First-principles data

KSi2N3 (Cmc21) by HSE06 hybrid DFT → calculated band-gap energy 5.06 eV